{"compound": "cubic ordered Cd2Sn0.5Si0.5O4", "space_group": "F-43m", "method": "BLYP", "energy of mixing ΔE_mix (reference states: Cd2SnO4 and Cd2SiO4, both in space group Fd-3m) [meV/atom]": 21.00}